DFT results

Task: estimate the RPBE//rev-vdW-DF2 result for the reaction ScCp3(g) + SiHCl3(g) + 5/2 H2(g) → ScSi(s) + 3 CpH(g) + 3 HCl(g) (remark: this method missed its lab check, putting depositions too far uphill).
Answer: electronic reaction energy 2.95 eV, reaction free energy with each gas at 1 bar (200 °C) 1.72 eV, reaction free energy with each gas at 1 bar (300 °C) 1.45 eV and reaction free energy with each gas at 1 bar (400 °C) 1.18 eV

Q: What does r²SCAN+rVV10 on rescaled rev-vdW-DF2 geometries give for Si out-diffusion at the Ta(110) surface (1.6 Si·nm⁻², most stable 2.15–4.3 Å subsurface site → most stable surface site) (remark: not checked against measurements; metastable, as a structure with a displaced host atom lies over 1 eV lower; the saddle leads to a state with a displaced host atom; not the effective barrier, as the route passes a lower minimum that would trap the atom)?
A: The energy of the saddle point relative to the starting site (without zero-point energy) is 1.19 eV.

Q: What does r²SCAN+rVV10 give for the reaction Y* + 3 F* + CO(g) → Y vacancy + YF3(CO)(g) at a top Y atom (originally bonded to 3 O and 3 F) on bixbyite-structure Y2O3(111) fluorinated to 3.1 F per nm² (lateral cell area of 1.94 nm²) (remark: not checked against measurements)?
A: The overall reaction energy per atom removed is 8.20 eV.

Q: What does DFT-HSE06 give for the F_{O}–Zr_{Si} pair in alpha-quartz silicon(IV) oxide in P3_221 (charge 0, spin 1/2, about C1 symmetry, nucleus: O with 2 Si at 1.62 Å, 3.32 Å from the atom with the most spin) (remark: this charge is never the stable one)?
A: The principal ¹⁷O hyperfine value (smallest in size) is -9.04 MHz, the principal ¹⁷O hyperfine value (middle in size) is -9.10 MHz, the principal ¹⁷O hyperfine value (largest in size) is -12.3 MHz and the core-polarization part of the isotropic ¹⁷O hyperfine coupling is 0.47 MHz.

Task: estimate the r²SCAN-D4/SMD//B3LYP-D4 result for the aqueous cleavage of the Si-O bond of Si(OH)2F-OH by F⁻ with NH4⁺ (3 further explicit waters, etchant at 1 mol/L, its parts already together, associative path) (remark: this method missed its lab check; in ωB97M-V/SMD it lies below a neighboring minimum, so is no barrier from that side).
Answer: Gibbs energy of the second transition state relative to the separated reactants (2 H transfers, 25 °C) 25.9 kJ/mol

Q: What does harmonic transition-state theory on RPBE//rev-vdW-DF2 give for N2O* dissociation into N2* + O* on the Mo(110) surface at an acac coverage of 2.3 nm⁻² (1.75 nm² cell, acac: acetylacetonate) (remark: the layer rearranges into a higher form than its reference, and a lower one may exist; an adsorbed state may be short-lived; it may split as it lands; the layer has a lower arrangement that the search missed)?
A: The log10 of the forward rate constant in s⁻¹ (200 °C) is 12.9, the log10 of the forward rate constant in s⁻¹ (300 °C) is 12.9 and the log10 of the forward rate constant in s⁻¹ (400 °C) is 13.0.

Q: What does ωB97M-V//ωB97X-D3(BJ) give for the gas-phase dissociative ionization e⁻ + ZnH(SMe) → ZnH + SMe⁺ (rearranged) + 2 e⁻ (remark: not checked against measurements)?
A: The thermochemical threshold energy at 0 K is 11.21 eV.

Task: estimate the DFT-r2SCAN result for the Cl-O pair (both atoms off-center substitutionals on Ir sites) in cubic iridium in Fm-3m (supercell, N_sites = 108) (remark: the two sharing one site, which wasn't tried, may be lower).
Answer: Cl-O distance (in the most stable configuration found) 2.69 Å

Task: estimate the rev-vdW-DF2 result for the band of the O-H stretch of OH bonded to Si (5 modes per cell) at the reacting site before the step O-H* + MoO2Cl2 → O-MoO2Cl* + HCl on Si(111) with a full monolayer of OH groups in on-top sites (lateral cell size 1.2 nm²) (remark: an idealized termination).
Answer: harmonic wavenumber (intensity-weighted mean) 3633 cm-1

Task: estimate the DFT-r2SCAN result for the C_{O}–La_{Hf} pair in monoclinic hafnium(IV) oxide in P2_1/c (O site in a shell of 4 Hf, mean radius 2.20 Å, charge states -1 and -2 with net moments of 0 μB and 1 μB respectively, the -2 state being metastable) (remark: a lower electronic state was found; such values missed their lab check).
Answer: relaxation energy (charge -1, from the geometry of charge -2) 1.79 eV, Huang Rhys factor (charge -1, from the geometry of charge -2) 48, effective phonon energy (charge -1, along the -1/-2 configuration coordinate) 34 meV and effective phonon energy (charge -2, along the -1/-2 configuration coordinate) 27 meV

Q: What does DFT-r2SCAN give for an O atom (bonded to 3 Ga; 3.29 Å from the defect) at an O vacancy (charge +2; the missing O was bonded to 3 Ga; nearest metals Ga at 2.0 Å, Ga at 2.2 Å, Ga at 2.6 Å, Ga at 3.1 Å and Ga at 3.4 Å) in non-crystalline Ga2O3 (remark: such values missed their lab check; a learned potential made the glass)?
A: The quadrupole coupling C_Q of ¹⁷O is 4.93 MHz and the field-gradient asymmetry η is 0.37.

Q: What does HSE06-D3//r²SCAN+rVV10 give for acetylacetone (enol) adsorbed on chlorinated α-Al2O3(0001), with 5.1 terminal Cl and 5.1 bridging OH per nm² (undissociated, 0.73 molecules/nm²) (remark: not checked against measurements)?
A: The adsorption energy (negative if bound) is -1.09 eV.